* ordered PtS0.5Se1.5, 2D form: mTASK calculated largest gap near EF 2.068 eV, calculated occupied-unoccupied gap 2.068 eV
* CoNi3Al4 (P4/mmm), Au substituting for Co, 1 in 8: optB88-vdW (remark: doubtful: it includes the strain energy of another functional's geometry) substitution energy E_sub 1.20 eV
* CuSbAs2 (I-42d), Ge substituting for Sb, 1 in 8: HSE06 density of states N(E) averaged over approximately EF ± 0.4 eV 0.138 states/eV per atom
* Na2AgPbCl6 (R3, No. 146), calcium at the sodium position (site 1 of 2), 1 in every 8 substituted: HSE06 density of states N(E) averaged over approximately EF ± 0.4 eV 0.216 states/eV per atom
* ordered Cd0.4Zn0.6S (Cm, No. 8), arsenic at the sulfur position (next to 4 Zn), 1 in every 15 substituted: HSE06 (remark: doubtful) calculated largest gap near EF 2.014 eV
* In2CrO6 (I-42m, No. 121): HSE06 strong optical absorption onset E_onset at 10 μm⁻¹ 3.700 eV, R at 589 nm 15.92 %, refractive index n (λ = 589 nm) 2.328, extinction coefficient κ (λ = 589 nm) 0.000, refractive index n (λ = 193 nm) 1.814, extinction coefficient κ (λ = 193 nm) 1.259
* Th3P4-type hafnium(IV) nitride, rhodium at the hafnium position, 1 in every 12 substituted: r2SCAN unit-cell parameter a 6.757 angstrom, volumetric strain based on volume per atom 2.013 %
* Pt2Pd7 (P-62m, No. 189), (10-10) surface plane, 6.6-Å-thick slab: r2SCAN density of states N(E) averaged over approximately EF ± 0.2 eV 2.063 states/eV per atom